Calculations on Ru_Co at the Σ5 (310)[001] STGB in fluorite-type CoSi2 (1.12 solutes per nm² of boundary) with r²SCAN (remark: a lower structure may exist) yield a nearest-neighbor Ru-Si distance (shortest) of 2.39 Å, a Ru solute Bader net charge of -0.93 e and an expansion normal to the boundary relative to the clean boundary of 0.04 Å.